Simulation summary

CuPt-type In0.5Ga0.5As, (11-20) facet, d_slab = 8.3 Å / r²SCAN / average nearest-neighbor distance: 2.487 Å / slab thickness d between the centres of the outermost atoms: 7.068 Å / minimum atomic pair distance r_min: 2.429 Å